Calculated properties

When an O atom (bonded to 1 In and 3 Ga; 3.16 Å from the defect) at an O vacancy holding two H (charge 0; as two H on metals; the missing O was bonded to 2 In, 1 Ga and 1 Zn; nearest metals In at 2.1 Å, Zn at 2.2 Å, Ga at 2.3 Å, In at 2.6 Å and Zn at 3.0 Å) in amorphous InGaZnO4 is calculated with DFT (r2SCAN) (remark: not checked against measurements; a learned potential made the glass; with the core hole its sign may differ), the initial-state O 1s binding energy relative to the average for oxygen in the defect-free film is 0.41 eV and the change in the atom's initial-state O 1s binding energy on introducing the defect is 0.07 eV.